Calculated properties

orthorhombic Au3La2Sb [Pmm2] by MACE-MPA-0 (machine-learned potential) -> cell volume per atom 25.8 Å3/atom
BeHgMnTe3 [Imm2] by revPBE0 (remark: not the ground state; without LO-TO splitting) -> top zone-centre optical mode 434 cm^-1
K4InI3Br2 [C2/m], +2% uniaxial strain along [010] by SevenNet-l3i5+D3(BJ) (machine-learned potential) -> strain energy per atom 1.555 meV/atom, uniaxial normal stress (compression negative) 0.602 GPa
Ag2CdI4 [P-42m] by WC -> ΔH_f -0.51 eV atom⁻¹
Hf3Ir6Zn2Ga [Immm] by OFR2 -> density of states within about 0.4 eV of the Fermi energy 0.281 states/eV per atom
RuSn4P4 [P1] by MACE-MPA-0 (machine-learned potential) -> cell volume per atom 22.2 Å3/atom
Sc2InAlN4 [Cmmm] by PET-OMAD-S (machine-learned potential) -> cell volume per atom 10.8 Å3/atom
tetragonal AlIr2TaSr [I-4m2] by PBEsol+SOC -> density of states within about 0.2 eV of the Fermi energy 0.695 states/eV per atom